Calculated properties

* Nb2Ca4O9 (P21/c): r²SCAN heat of formation -3.2 eV per atom
* YCu3O6H6Cl3 (P-3m1): r2SCAN and HSE06 high-frequency dielectric constant 3.25, ε_ionic 10.3, refractive index n 1.80, linear birefringence 0.010, reflectance R (hν < Eg) 0.082, αel 22.7 Å³ per formula unit